Fe10CoPd (C2/m)
functional: HSE06
near-Fermi-level density of states (DOS, window half-width ≈ 0.4 eV): 0.314 states/eV per atom
degree of spin polarisation around E$_F$: -24.05 %
largest atomic spin magnetic moment: 3.291 μB
energy of mixing ΔE$_{mix}$ (reference states: Fe$_5$Co and Fe$_5$Pd, both in space group Cmmm): -1.452 meV per atom

La2AuCu2 (P4/mbm), neutral Au vacancy, 30-atom cell
functional: r2SCAN
near-Fermi-level density of states (DOS, window half-width ≈ 0.4 eV): 0.751 states/eV per atom